| crystal | symmetry | system | theory | thermopower S with 1e+18 carriers/cm³ at 900 K [μV K⁻¹] | thermopower S with 1e+19 carriers/cm³ at 900 K [μV K⁻¹] | thermopower S with 1e+20 carriers/cm³ at 900 K [μV K⁻¹] | thermopower S with 1e+21 carriers/cm³ at 900 K [μV K⁻¹] |
|---|---|---|---|---|---|---|---|
| hexagonal BaCa2Y6O12 | P-6 | electrons in the conduction band | r2SCAN + spin-orbit coupling | -648 | -450 | -251 | -41 |